{"formula": "PdP4F12", "sg": "I-43m, No. 217", "xc": "r2SCAN meta-GGA", "ion-clamped dielectric constant (r²SCAN)": 2.33}
{"formula": "Ag2MgGeSe4", "sg": "I-4, No. 82", "xc": "r2SCAN meta-GGA", "ion-clamped dielectric constant (r²SCAN)": 7.11}
{"formula": "BaNdInO4", "sg": "P2_1/c, No. 14", "xc": "r2SCAN meta-GGA", "ion-clamped dielectric constant (r²SCAN)": 4.19}
{"formula": "Cs2ZrGe3O9", "sg": "P6_3/m, No. 176", "xc": "r2SCAN meta-GGA", "ion-clamped dielectric constant (r²SCAN)": 3.12}